DFT results

formula & space group & case & theory & remark & workfunction [eV] \\
\hline
SbTeSe & C2/m & (100) surface, 12.5 Å film & MS2 & - & 5.4 \\
BaMnRuP2 & I-4m2 & (100) surface, 3.9 Å film & rMS-RPBEl & - & 3.9 \\
Sc6Al2O & Fm-3m & (111) surface, 20.2 Å film & r2SCAN meta-GGA & - & 3.9 \\
CoNi2Cu2Al5 & P4mm & (110) surface, 8.2 Å film & DFT (PBEsol) & - & 4.7 \\
CoPt & - & (10-10)-oriented film, thickness ~9 Å, Pd replacing the outermost Pt atoms & r2SCAN meta-GGA & - & 5.0 \\
HfZrB4 (11-20) & #191 & 6.3 Å thick film & r2SCAN meta-GGA & - & 4.1 \\
Ca3Ir2Zn3 (001) & #63 & 22.2 Å thick film & HISS & - & 3.8 \\
Co2Pt2Cu & Imm2 & (110) surface, 6.4 Å film & SOGGA & - & 5.3 \\
Ta3W2Mo2 (010) & #2 & 17.9 Å thick film & HSE06 hybrid DFT & doubtful: a label or description may not fit the structure that was computed & 4.4 \\
BaAu2 (110) & #141 & 4.7 Å thick film & r2SCAN meta-GGA & - & 2.7 \\
Zr3Au2Zn4 (001) & #12 & 21.0 Å thick film & BEEF-vdW & - & 4.3 \\
FePdSb4 (010) & #14 & 12.7 Å thick film & DFT (PBEsol) & doubtful: the cells may differ in a second way, such as a distortion that only some of them made, so their differences needn't come from the stated change & 4.3 \\
V5Al3 (100) & #119 & 3.7 Å thick film & HSE06 hybrid DFT & - & 4.1 \\
NbW & Cmmm & (010) surface, 4.5 Å film & DFT (PBEsol) & - & 4.6 \\
Pu2Ni2In & P4/mbm & (100) surface, 7.1 Å film & DFT (PBEsol) & not the ground state & 3.0 \\
rock-salt PuSb (001) & - & 9.2 Å thick film & optB86b-vdW & - & 4.1 \\